First-principles data

r²SCAN gives UN$_{2}$ in Fm-3m, No. 225 a bulk modulus of 270 GPa.
r²SCAN gives NaC$_{6}$ in P6/mmm, No. 191 a bulk modulus of 128 GPa.
r2SCAN+rVV10 gives Ca$_{3}$SbBO$_{3}$ in P6$_{3}$/mmc, No. 194 a bulk modulus of 69 GPa.
r²SCAN gives Sc$_{5}$Si$_{4}$ in P4$_{1}$2$_{1}$2, No. 92 a bulk modulus of 96 GPa.